Simulation summary

crystal  symmetry  case  experimental value  theory  remark  computed smallest direct gap [eV]
ordered Ga0.25In0.75N  #215  -  -  r²SCANh  -  0.776
GaB4P5  Imm2  at 0.5 GPa  -  PBE0@PBE  doubtful: the step to a band edge, which was taken from another method's bands, may not hold here  1.696
romarchite (SnO)  -  +1.5% biaxial strain in the (001) plane  unstrained SnO (P4/nmm): smallest direct gap = 2.27 eV  PBE+D3(BJ)  -  1.837
InGaSeTe  #187  -  -  HSE06 hybrid DFT  -  0.948